Calculations on an O atom (neighbours Ga at 1.82 Å (which has 4 O), Ga at 1.85 Å (4 O), In at 2.10 Å (4 O); 2.69 Å from the defect) at an O vacancy holding one H (charge 0; as H on metal; the missing O was bonded to 1 In and 2 Ga; nearest metals Ga at 1.8 Å, In at 2.1 Å, Ga at 2.7 Å, Ga at 3.5 Å and Ga at 3.6 Å) in amorphous InGaO_x (In/Ga = 1/5) with HSE06 on r2SCAN geometries (remark: not checked against measurements; a learned potential made the glass; it may ionize in a larger cell; this form is never the stable one in HSE06) yield a contact hyperfine parameter for O-17 of -140 MHz, a principal ¹⁷O HFCC (smallest in magnitude) of -130 MHz, an intermediate-magnitude ¹⁷O A-tensor principal component of -130 MHz and a ¹⁷O hyperfine principal value (largest in magnitude) of -159 MHz.
Calculations on an O atom (neighbours In at 2.13 Å (which has 6 O), In at 2.17 Å (5 O), In at 2.19 Å (5 O), In at 2.27 Å (6 O); 3.29 Å from the defect) at an O vacancy holding one H (charge 0; as H on metal; the missing O was bonded to 4 In; nearest metals In at 1.9 Å, In at 2.0 Å, In at 2.4 Å, In at 3.8 Å and In at 3.8 Å) in amorphous InGaO_x (In/Ga = 3/1) with HSE06 on r2SCAN geometries (remark: not checked against measurements; a learned potential made the glass; it may ionize in a larger cell; this form is never the stable one in HSE06) yield a contact hyperfine parameter for O-17 of -55.1 MHz, a principal ¹⁷O HFCC (smallest in magnitude) of -47.7 MHz, an intermediate-magnitude ¹⁷O A-tensor principal component of -47.9 MHz and a ¹⁷O hyperfine principal value (largest in magnitude) of -69.8 MHz.
With LAK on r2SCAN geometries, we obtain for an O atom (neighbours Ga at 1.82 Å (which has 3 O), Zn at 2.01 Å (5 O), Zn at 2.02 Å (5 O), In at 2.40 Å (6 O); 2.68 Å from the defect) at an O vacancy (charge +1; the missing O was bonded to 2 In, 1 Ga and 1 Zn; nearest metals Ga at 1.8 Å, Zn at 2.0 Å, In at 2.5 Å, In at 3.0 Å and Ga at 3.5 Å) in amorphous In-Ga-Zn oxide (In:Ga:Zn = 5:1:3) (remark: not checked against measurements; a learned potential made the glass; this form is never the stable one in HSE06) a contact hyperfine parameter for O-17 of -25.1 MHz, a principal ¹⁷O HFCC (smallest in magnitude) of -13.2 MHz, an intermediate-magnitude ¹⁷O A-tensor principal component of -13.9 MHz and a ¹⁷O hyperfine principal value (largest in magnitude) of -48.1 MHz.
With r2SCAN meta-GGA, we obtain for an O atom (neighbours Zn at 2.00 Å (which has 4 O), Zn at 2.03 Å (5 O), Zn at 2.04 Å (4 O), In at 2.19 Å (5 O); 2.38 Å from the defect) with the most spin in its sphere at interstitial H (charge 0; as H on metal; nearest metals Zn at 1.7 Å, Zn at 1.8 Å, Zn at 2.5 Å, Zn at 3.1 Å and In at 3.3 Å) in amorphous InZnO_x (In/Zn = 1/2) (remark: a learned potential made the glass; the structure isn't a minimum in HSE06; this form is never the stable one in HSE06) a contact hyperfine parameter for O-17 of -30.0 MHz, a principal ¹⁷O HFCC (smallest in magnitude) of -1.0 MHz, an intermediate-magnitude ¹⁷O A-tensor principal component of -1.0 MHz and a ¹⁷O hyperfine principal value (largest in magnitude) of -87.0 MHz.
With LAK on r2SCAN geometries, we obtain for an O atom (neighbours Ga at 1.85 Å (which has 4 O), In at 2.14 Å (4 O), Zn at 2.17 Å (4 O), Zn at 2.48 Å (5 O); 1.66 Å from the defect) at an O vacancy (charge +1; the missing O was bonded to 1 In, 1 Ga and 1 Zn; nearest metals In at 1.8 Å, Ga at 2.2 Å, Zn at 2.2 Å, Zn at 2.8 Å and Ga at 3.0 Å) in a-InGaZnO4 (cooling rate 3 K/ps) (remark: not checked against measurements; a learned potential made the glass; it may ionize in a larger cell; this form is never the stable one in HSE06) a contact hyperfine parameter for O-17 of -79.0 MHz, a principal ¹⁷O HFCC (smallest in magnitude) of -67.0 MHz, an intermediate-magnitude ¹⁷O A-tensor principal component of -68.0 MHz and a ¹⁷O hyperfine principal value (largest in magnitude) of -102 MHz.
Calculations on an O atom (neighbours Ga at 1.87 Å (which has 4 O), Zn at 2.18 Å (4 O), Ga at 2.23 Å (4 O), In at 2.25 Å (6 O); 2.93 Å from the defect) at an O vacancy (charge +1; the missing O was bonded to 1 Ga and 2 Zn; nearest metals Zn at 1.6 Å, Ga at 2.0 Å, Zn at 2.2 Å, Ga at 3.2 Å and In at 3.6 Å) in a-InGaZnO (In:Ga:Zn = 1:4:1) with r2SCAN meta-GGA (remark: not checked against measurements; a learned potential made the glass; this form is never the stable one in HSE06) yield a contact hyperfine parameter for O-17 of -31.7 MHz, a principal ¹⁷O HFCC (smallest in magnitude) of -20.7 MHz, an intermediate-magnitude ¹⁷O A-tensor principal component of -20.7 MHz and a ¹⁷O hyperfine principal value (largest in magnitude) of -53.8 MHz.
With LAK on r2SCAN geometries, we obtain for an O atom (neighbours Ga at 1.85 Å (which has 3 O), Zn at 2.02 Å (4 O), In at 2.14 Å (5 O); 2.65 Å from the defect) at an O vacancy (charge +1; the missing O was bonded to 2 Ga and 1 Zn; nearest metals Ga at 1.7 Å, Ga at 2.2 Å, Ga at 3.1 Å, Zn at 3.3 Å and Zn at 3.4 Å) in amorphous In-Ga-Zn oxide (In:Ga:Zn = 1:1:2) (remark: not checked against measurements; a learned potential made the glass; this form is never the stable one in HSE06) a contact hyperfine parameter for O-17 of -49.3 MHz, a principal ¹⁷O HFCC (smallest in magnitude) of -41.9 MHz, an intermediate-magnitude ¹⁷O A-tensor principal component of -42.2 MHz and a ¹⁷O hyperfine principal value (largest in magnitude) of -63.7 MHz.
With LAK on r2SCAN geometries, we obtain for an O atom (neighbours Ga at 1.84 Å (which has 3 O), Ga at 1.91 Å (5 O), Ga at 1.92 Å (4 O); 2.51 Å from the defect) at an O vacancy (charge +1; the missing O was bonded to 3 Ga; nearest metals Ga at 1.7 Å, Ga at 1.9 Å, Ga at 2.1 Å, Ga at 3.0 Å and Ga at 3.5 Å) in Ga2O3 in the amorphous state (remark: not checked against measurements; a learned potential made the glass; this form is never the stable one in HSE06) a contact hyperfine parameter for O-17 of -61.3 MHz, a principal ¹⁷O HFCC (smallest in magnitude) of -52.0 MHz, an intermediate-magnitude ¹⁷O A-tensor principal component of -52.3 MHz and a ¹⁷O hyperfine principal value (largest in magnitude) of -79.8 MHz.
With r2SCAN meta-GGA, we obtain for an O atom (neighbours Ga at 1.83 Å (which has 4 O), In at 2.09 Å (5 O), In at 2.23 Å (6 O); 2.51 Å from the defect) at an O vacancy holding two H (charge +1; as H2; the missing O was bonded to 4 Ga; nearest metals Ga at 1.9 Å, Ga at 2.2 Å, Ga at 2.3 Å, Ga at 2.3 Å and Ga at 3.3 Å) in amorphous InGaO_x (In/Ga = 1/2) (remark: not checked against measurements; a learned potential made the glass; this form is never the stable one in HSE06) a contact hyperfine parameter for O-17 of -58.5 MHz, a principal ¹⁷O HFCC (smallest in magnitude) of -49.8 MHz, an intermediate-magnitude ¹⁷O A-tensor principal component of -50.1 MHz and a ¹⁷O hyperfine principal value (largest in magnitude) of -75.7 MHz.
Calculations on an O atom (neighbours Zn at 1.92 Å (which has 4 O), Zn at 2.07 Å (5 O), In at 2.15 Å (5 O), In at 2.24 Å (6 O); 2.36 Å from the defect) with the most spin in its sphere at interstitial H (charge 0; as H on metal; nearest metals Zn at 1.7 Å, In at 1.9 Å, In at 2.8 Å, Zn at 2.9 Å and Zn at 3.0 Å) in amorphous In-Ga-Zn oxide (In:Ga:Zn = 3:1:2) with LAK on r2SCAN geometries (remark: a learned potential made the glass; the structure isn't a minimum in HSE06; this form is never the stable one in HSE06) yield a contact hyperfine parameter for O-17 of -28.7 MHz, a principal ¹⁷O HFCC (smallest in magnitude) of 0.5 MHz, an intermediate-magnitude ¹⁷O A-tensor principal component of 1.0 MHz and a ¹⁷O hyperfine principal value (largest in magnitude) of -87.6 MHz.
With r2SCAN meta-GGA, we obtain for an O atom (neighbours Ga at 1.80 Å (which has 3 O), Ga at 2.04 Å (5 O), Ga at 2.09 Å (5 O); 2.95 Å from the defect) at an O vacancy (charge +1; the missing O was bonded to 3 Ga and 1 Zn; nearest metals Ga at 1.6 Å, Ga at 1.9 Å, Zn at 2.6 Å, Ga at 2.8 Å and Ga at 3.6 Å) in amorphous Ga-Zn oxide (Ga:Zn = 5:1) (remark: not checked against measurements; a learned potential made the glass; this form is never the stable one in HSE06) a contact hyperfine parameter for O-17 of -36.3 MHz, a principal ¹⁷O HFCC (smallest in magnitude) of -13.3 MHz, an intermediate-magnitude ¹⁷O A-tensor principal component of -14.2 MHz and a ¹⁷O hyperfine principal value (largest in magnitude) of -81.4 MHz.
Calculations on an O atom (neighbours Zn at 2.05 Å (which has 4 O), Zn at 2.06 Å (4 O), In at 2.22 Å (5 O), In at 2.28 Å (5 O); H at 2.14 Å; 2.14 Å from the defect) at interstitial H (charge 0; as H on metal; nearest metals Zn at 1.8 Å, Zn at 1.9 Å, In at 2.1 Å, Zn at 2.1 Å and In at 3.2 Å) in a-InGaZnO (In:Ga:Zn = 5:1:6) with r2SCAN meta-GGA (remark: a learned potential made the glass; the structure isn't a minimum in HSE06; this form is never the stable one in HSE06) yield a contact hyperfine parameter for O-17 of -55.0 MHz, a principal ¹⁷O HFCC (smallest in magnitude) of -25.0 MHz, an intermediate-magnitude ¹⁷O A-tensor principal component of -26.0 MHz and a ¹⁷O hyperfine principal value (largest in magnitude) of -113 MHz.
With LAK on r2SCAN geometries, we obtain for an O atom (neighbours Zn at 1.93 Å (which has 3 O), Zn at 1.95 Å (4 O), Zn at 2.00 Å (4 O), Zn at 2.00 Å (5 O); 2.51 Å from the defect) at interstitial H (charge 0; as H on metal; nearest metals Zn at 1.7 Å, Zn at 1.7 Å, Ga at 2.8 Å, Zn at 2.8 Å and Zn at 3.1 Å) in amorphous In-Ga-Zn oxide (In:Ga:Zn = 1:3:6) (remark: a learned potential made the glass; the structure isn't a minimum in HSE06; this form is never the stable one in HSE06) a contact hyperfine parameter for O-17 of -29.4 MHz, a principal ¹⁷O HFCC (smallest in magnitude) of -12.2 MHz, an intermediate-magnitude ¹⁷O A-tensor principal component of -12.3 MHz and a ¹⁷O hyperfine principal value (largest in magnitude) of -63.8 MHz.
With HSE06 on r2SCAN geometries, we obtain for an O atom (neighbours Ga at 1.91 Å (which has 3 O), Ga at 1.98 Å (4 O), Zn at 2.09 Å (4 O), Zn at 2.28 Å (4 O); 3.56 Å from the defect) at an O vacancy holding one H (charge 0; as H on metal; the missing O was bonded to 2 Ga and 1 Zn; nearest metals Ga at 1.7 Å, Ga at 2.1 Å, Zn at 2.2 Å, Ga at 3.1 Å and Ga at 3.3 Å) in amorphous GaZnO_x (Ga/Zn = 2/1) (remark: not checked against measurements; a learned potential made the glass; it may ionize in a larger cell; this form is never the stable one in HSE06) a contact hyperfine parameter for O-17 of -129 MHz, a principal ¹⁷O HFCC (smallest in magnitude) of -114 MHz, an intermediate-magnitude ¹⁷O A-tensor principal component of -115 MHz and a ¹⁷O hyperfine principal value (largest in magnitude) of -158 MHz.
With HSE06 on r2SCAN geometries, we obtain for an O atom (neighbours Zn at 1.98 Å (which has 5 O), Zn at 2.02 Å (4 O), In at 2.14 Å (5 O); 2.31 Å from the defect) at interstitial H (charge 0; as H on metal; nearest metals Zn at 1.7 Å, Zn at 2.4 Å, In at 2.8 Å, In at 3.1 Å and Zn at 3.2 Å) in amorphous InZnO_x (In/Zn = 2/1) (remark: a learned potential made the glass; the structure isn't a minimum in HSE06; this form is never the stable one in HSE06) a contact hyperfine parameter for O-17 of -52.0 MHz, a principal ¹⁷O HFCC (smallest in magnitude) of -25.0 MHz, an intermediate-magnitude ¹⁷O A-tensor principal component of -25.0 MHz and a ¹⁷O hyperfine principal value (largest in magnitude) of -107 MHz.
With LAK on r2SCAN geometries, we obtain for an O atom (neighbours Zn at 1.96 Å (which has 3 O), Zn at 1.97 Å (4 O), In at 2.20 Å (4 O); 2.6 Å from the defect) at an O vacancy (charge +1; the missing O was bonded to 1 In and 2 Zn; nearest metals Zn at 1.6 Å, In at 2.0 Å, Zn at 2.5 Å, Zn at 3.3 Å and Zn at 3.4 Å) in amorphous In-Ga-Zn oxide (In:Ga:Zn = 2:1:3) (remark: not checked against measurements; a learned potential made the glass; the structure isn't a minimum in HSE06; it may ionize in a larger cell; this form is never the stable one in HSE06) a contact hyperfine parameter for O-17 of -119 MHz, a principal ¹⁷O HFCC (smallest in magnitude) of -99.0 MHz, an intermediate-magnitude ¹⁷O A-tensor principal component of -99.0 MHz and a ¹⁷O hyperfine principal value (largest in magnitude) of -159 MHz.
Calculations on an O atom (neighbours Zn at 1.99 Å (which has 4 O), Zn at 2.08 Å (5 O), In at 2.17 Å (5 O), Zn at 2.22 Å (4 O); H at 1.99 Å; 1.99 Å from the defect) with the most spin in its sphere at interstitial H (charge 0; as H on metal; nearest metals In at 1.9 Å, Ga at 2.0 Å, Zn at 2.4 Å, In at 3.5 Å and Zn at 3.6 Å) in a-InGaZnO (In:Ga:Zn = 3:1:1) with LAK on r2SCAN geometries (remark: a learned potential made the glass; the structure isn't a minimum in HSE06; this form is never the stable one in HSE06) yield a contact hyperfine parameter for O-17 of -77.0 MHz, a principal ¹⁷O HFCC (smallest in magnitude) of -18.0 MHz, an intermediate-magnitude ¹⁷O A-tensor principal component of -19.0 MHz and a ¹⁷O hyperfine principal value (largest in magnitude) of -193 MHz.
With HSE06 on r2SCAN geometries, we obtain for an O atom (neighbours Zn at 1.94 Å (which has 4 O), Ga at 1.94 Å (5 O), Zn at 1.95 Å (3 O), Zn at 2.04 Å (5 O); 4.56 Å from the defect) at an O vacancy holding one H (charge 0; as H on metal; the missing O was bonded to 1 Ga and 2 Zn; nearest metals Ga at 1.6 Å, Zn at 2.1 Å, Zn at 2.9 Å, Zn at 3.1 Å and Zn at 3.5 Å) in amorphous Ga-Zn oxide (Ga:Zn = 1:5) (remark: not checked against measurements; a learned potential made the glass; this form is never the stable one in HSE06) a contact hyperfine parameter for O-17 of -25.5 MHz, a principal ¹⁷O HFCC (smallest in magnitude) of -16.9 MHz, an intermediate-magnitude ¹⁷O A-tensor principal component of -17.2 MHz and a ¹⁷O hyperfine principal value (largest in magnitude) of -42.6 MHz.
With r2SCAN meta-GGA, we obtain for an O atom (neighbours Ga at 1.83 Å (which has 3 O), In at 2.24 Å (6 O), In at 2.36 Å (7 O), In at 2.59 Å (6 O); 2.9 Å from the defect) at an O vacancy (charge +1; the missing O was bonded to 1 In and 2 Ga; nearest metals Ga at 1.7 Å, Ga at 1.7 Å, In at 2.6 Å, In at 3.6 Å and In at 3.9 Å) in amorphous InGaO_x (In/Ga = 1/1) (remark: not checked against measurements; a learned potential made the glass; this form is never the stable one in HSE06) a contact hyperfine parameter for O-17 of -44.5 MHz, a principal ¹⁷O HFCC (smallest in magnitude) of -23.4 MHz, an intermediate-magnitude ¹⁷O A-tensor principal component of -23.5 MHz and a ¹⁷O hyperfine principal value (largest in magnitude) of -86.6 MHz.
Calculations on an O atom (neighbours In at 2.15 Å (which has 5 O), In at 2.21 Å (5 O), In at 2.23 Å (6 O), In at 2.24 Å (6 O); 3.13 Å from the defect) at an O vacancy (charge +1; the missing O was bonded to 2 In and 2 Zn; nearest metals Zn at 1.8 Å, In at 2.1 Å, Zn at 2.2 Å, In at 2.9 Å and Zn at 3.0 Å) in amorphous InZnO_x (In/Zn = 1/3) with HSE06 on r2SCAN geometries (remark: not checked against measurements; a learned potential made the glass; it may ionize in a larger cell; this form is never the stable one in HSE06) yield a contact hyperfine parameter for O-17 of -61.4 MHz, a principal ¹⁷O HFCC (smallest in magnitude) of -50.8 MHz, an intermediate-magnitude ¹⁷O A-tensor principal component of -51.2 MHz and a ¹⁷O hyperfine principal value (largest in magnitude) of -82.1 MHz.
Calculations on an O atom (neighbours Zn at 1.87 Å (which has 4 O), In at 2.08 Å (6 O), In at 2.20 Å (6 O); 2.63 Å from the defect) at an O vacancy (charge +1; the missing O was bonded to 1 In and 3 Zn; nearest metals In at 1.8 Å, Zn at 1.9 Å, Zn at 2.2 Å, Zn at 2.6 Å and Zn at 3.3 Å) in amorphous InZnO_x (In/Zn = 1/1) with LAK on r2SCAN geometries (remark: not checked against measurements; a learned potential made the glass; it may ionize in a larger cell; this form is never the stable one in HSE06) yield a contact hyperfine parameter for O-17 of -51.4 MHz, a principal ¹⁷O HFCC (smallest in magnitude) of -41.0 MHz, an intermediate-magnitude ¹⁷O A-tensor principal component of -41.2 MHz and a ¹⁷O hyperfine principal value (largest in magnitude) of -72.0 MHz.
With HSE06 on r2SCAN geometries, we obtain for an O atom (neighbours Ga at 1.83 Å (which has 4 O), Ga at 1.89 Å (3 O), Ga at 1.91 Å (5 O); 2.71 Å from the defect) at an O vacancy holding one H (charge 0; as H on metal; the missing O was bonded to 3 Ga; nearest metals Ga at 1.7 Å, Ga at 2.0 Å, Ga at 2.1 Å, Ga at 3.4 Å and Ga at 3.6 Å) in a-InGaZnO (In:Ga:Zn = 1:3:2) (remark: not checked against measurements; a learned potential made the glass; this form is never the stable one in HSE06) a contact hyperfine parameter for O-17 of -38.5 MHz, a principal ¹⁷O HFCC (smallest in magnitude) of -31.3 MHz, an intermediate-magnitude ¹⁷O A-tensor principal component of -31.5 MHz and a ¹⁷O hyperfine principal value (largest in magnitude) of -52.7 MHz.
Calculations on an O atom (neighbours Zn at 1.90 Å (which has 3 O), In at 2.10 Å (4 O), Ga at 2.16 Å (4 O), In at 2.37 Å (6 O); 2.61 Å from the defect) at an O vacancy (charge +1; the missing O was bonded to 1 In, 1 Ga and 1 Zn; nearest metals Ga at 1.8 Å, In at 2.3 Å, Zn at 2.6 Å, Ga at 3.4 Å and Zn at 3.5 Å) in amorphous In-Ga-Zn oxide (In:Ga:Zn = 2:1:1) with LAK on r2SCAN geometries (remark: not checked against measurements; a learned potential made the glass; it may ionize in a larger cell; this form is never the stable one in HSE06) yield a contact hyperfine parameter for O-17 of -125 MHz, a principal ¹⁷O HFCC (smallest in magnitude) of -109 MHz, an intermediate-magnitude ¹⁷O A-tensor principal component of -110 MHz and a ¹⁷O hyperfine principal value (largest in magnitude) of -155 MHz.
With r2SCAN meta-GGA, we obtain for an O atom (neighbours In at 2.10 Å (which has 5 O), In at 2.12 Å (3 O), In at 2.21 Å (5 O), In at 2.37 Å (5 O); 4.89 Å from the defect) at an O vacancy holding one H (charge 0; as H on metal; the missing O was bonded to 2 In and 1 Ga; nearest metals Ga at 1.9 Å, In at 2.2 Å, In at 2.3 Å, In at 3.4 Å and In at 3.5 Å) in amorphous InGaO_x (In/Ga = 2/1) (remark: not checked against measurements; a learned potential made the glass; this form is never the stable one in HSE06) a contact hyperfine parameter for O-17 of -68.0 MHz, a principal ¹⁷O HFCC (smallest in magnitude) of -54.0 MHz, an intermediate-magnitude ¹⁷O A-tensor principal component of -54.0 MHz and a ¹⁷O hyperfine principal value (largest in magnitude) of -97.0 MHz.